formula  system  method  remark  avg. Bader charge (bonded Si neighbors, pre-kick) [e]
Si0.5Ge0.5(100)-(2×1), with one H on each dimer atom, then modified (H replaced by F: 1.6 per nm²)  recoil ejection of F from the surface, outward normal impulse on an outermost fluorine atom bound to 1 surface silicon atom, 1.22 nm² simulation cell at 0 K  r2SCAN  Bader's method divides the host's own bonds unreliably  1.10
bare p(2×2) buckled-dimer (100) surface of silicon modified by adding 5.1 HF per square nanometer  recoil ejection of F from the surface, outward normal impulse on an outermost fluorine atom bound to 1 surface silicon atom, 1.18 nm² simulation cell at 0 K  r2SCAN  Bader's method divides the host's own bonds unreliably  1.36